DFT-HSE06 run on an O vacancy with added N near the interface of amorphous HfO2 on amorphous In2O3, 5.4 Å into the amorphous HfO2 from interface 1 (remark: one site in one model; the defect moves or rebonds away from this site; includes a wider rearrangement of the stack; an unsure charge correction; this method missed its lab check) finished: Et − Ev (+4/+1), a-In₂O₃ = 1.66 eV